Calculated properties

r2SCAN+rVV10 predicts that the lanthanum cobalt nitride La₂CoN₃ (Immm) has a theoretical density of 7.16 g/cm³, a cohesion energy of 5.77 eV/atom and a N(EF) of 0.235 per eV per atom.